Crystal  System  Method  Average distance from iridium to the coordinated carboxyl oxygen [Å]  Mean bond length ⟨Ir–Ow⟩ [Å]  Number of solute–H···OH₂ hydrogen bonds to the outer waters  nHB accepted from outer-shell waters
aqueous [Ir(C2O4)(H2O)4]⁺  octahedral, singlet, ligand bound by 2 carboxyl O; ligand, in any protonation state: oxalate  B3LYP-D4/C-PCM with 12 explicit outer waters  2.037  2.071  8  5